Mo2Re2S5Te3 (Pm), neutral Te vacancy (site 3 of 3), 48-atom cell by rVV10 => electronic DOS in a window of about ±0.4 eV centered on the Fermi energy 0.441 states/eV per atom
triclinic CaGe2O5, carbon substituting for oxygen (C_O) (site 4 of 5), 5% C by r2SCAN => total spin moment per cell 2 Bohr magnetons
TeSe2 (C2), neutral vacancy on the tellurium sublattice (V_Te), 24-atom cell, Te-rich by LDA (remark: doubtful: it includes the strain energy of another functional's geometry) => formation enthalpy 1.58 eV
La3Pt2Pd2Ge4 (Immm), neutral vacancy on the lanthanum sublattice (V_La) (14-fold site), 33-atom cell, from the pure elements by r2SCAN+SOC (remark: doubtful: it includes the strain energy of another functional's geometry) => formation enthalpy 4.51 eV